Formula & Space group & Case & Theory & Theoretical direct band gap [eV] \\
\hline
SnGeO4 & Pmn21 & +1.12% shear strain between [001] and [100] & HSE06@PBE & 2.366 \\